r2SCAN+rVV10 run on CrHf2N3 [I4/mmm], (001) surface, 6.6 Å thick film (remark: doubtful: it includes the strain energy of another functional's geometry) finished: specific surface energy = 1.49 J m⁻²